Computed values

Within DFT (r2SCAN), tetragonal Ag4Mg4Ba (I4/m) is found to have a quadrupole coupling size (Mg) of 5.23 MHz, a highest NQR line (Mg) of 1.56 MHz, a field gradient Vzz (Ag) of 8.52 ×10²¹ V/m² and a field gradient's asymmetry (Ag) of 0.31. Within r2SCAN+rVV10, triclinic C6H12Cl4N2O2Sn (P-1) is found to have a nearest neighbours (N–H) of 1.01 Å, a nearest neighbours (H–C) of 1.09 Å, a nearest neighbours (C–O) of 1.26 Å, a nearest neighbours (C–Cl) of 1.80 Å, a nearest neighbours (Sn–C) of 2.14 Å and a nearest neighbours (H–Cl) of 2.26 Å. orthorhombic SnCuLaTeSe2 (Cmcm) was studied in r2SCAN+rVV10, where its energy above hull equals 131 meV/atom, its cohesive energy equals 4.30 eV/atom, its density equals 6.11 g/cm³ and its formation energy with spin-orbit coupling equals -1.000 eV/atom. orthorhombic Rh2CrTi3 (Cmmm) was studied in DFT (r2SCAN), where its net moment equals 0.0 μB per atom. monoclinic V2ScNaO7 (C2) was studied in hybrid DFT (HSE06), where its computed band gap equals 4.7 eV. Within DFT (r2SCAN), rhombohedral Zn15Pd2Ca2 (R-3m) is found to have a field gradient Vzz (Ca) of -0.53 ×10²¹ V/m², a field gradient's asymmetry (Ca) of 0.00, a quadrupole coupling size (Ca) of 0.519 MHz, a highest NQR line (Ca) of 0.111 MHz, a field gradient Vzz (Pd) of 1.65 ×10²¹ V/m² and a field gradient's asymmetry (Pd) of 0.00. Within r2SCAN+rVV10, BaCuPuSe3 (Cmcm) is found to have a net moment of 0.0 μB per atom. trigonal InNiTlF6 (P312) was studied in r2SCAN+U, where its sizes of spin moments (with spin-orbit coupling, Ni) equals 1.75 μB and its net spin moment (with spin-orbit coupling) equals 2.00 μB per formula unit.